Crystal; System; Functional; Remark; Isotropic ⁶⁹Ga hyperfine coupling a [MHz]; Axial ⁶⁹Ga hyperfine coupling b (A∥ = a + 2b) [MHz]
gallium(III) nitride; F–Zn complex (F(N)–Zn(Ga)), charge 0, spin 1/2, about C1 symmetry, nucleus: Ga with 3 N at 1.95 to 1.96 Å, with the most spin; PBEsol on HSE06 geometries; "this charge is never the stable one; the isotropic part lacks core polarization"; 1816; 71.9